DFT results

formula; symmetry; case; method; remark; substitution energy E_sub [eV]
TaSe2; P63/mmc; Bi substituting for Ta, 1 in 8; PBE; doubtful: it includes the strain energy of another functional's geometry; 3.68
HfPtSe4; P-3m1; Sn_Pt, 1 in every 4 substituted; PET-OMAD-S (machine-learned potential); doubtful: it includes the strain energy of another functional's geometry; 0.05
NaScO2; I41/amd; Zr substituting for Sc, 1 in 8; r²SCAN; -; 1.77
zincblende Si0.5Ge0.5; -; As_Ge, 1 in every 16 substituted; SevenNet-0 (machine-learned potential); -; 0.03
Ge7Si5; P3m1; Sb_Si (site 4 of 5), 1 in every 15 substituted; SCAN; doubtful: it includes the strain energy of another functional's geometry; 1.02
tetragonal WSi2; I4/mmm; Ta substituting for W, under -3.6% of biaxial strain in the (001) plane, 1 in 9; r²SCAN; doubtful: it includes the strain energy of another functional's geometry; -0.04
TiTaCN; R3m; V substituting for Ti, 1 in 13; r2SCAN+D3(BJ); -; 1.48
Sn2S3Se; Ima2; Fe substituting for Sn (next to 5 S and 1 Se), 1 in 8; SevenNet-l3i5 (machine-learned potential); -; 0.49